We ran r2SCAN+rVV10 shifted to the HSE06 gap on C₁₂H₁₀Cl₂N₂O₂ (P1̄) and found that its refractive index n at 19° from [010] (λ = 589 nm) is 1.67, its principal refractive index at 589 nm (axis inclined 46° to c) is 1.84 and its refractive index for 589 nm light polarised at an angle of 43° to the a-axis is 1.88.